Formula & Space group & System & Method & Remark & Result \\
\hline
Ta₃W₂Mo₃ & Immm, no. 71 & (010) slab, 4.5 Å film & GGA-PBEsol & - & density of states within about 0.2 eV of the Fermi energy 1.163 states/eV per atom \\
MgGa12 & Im-3 & neutral H interstitial, 26-atom cell, Mg-rich & OFR2 & doubtful: it includes the strain energy of another functional's geometry & ΔE_f 0.85 eV \\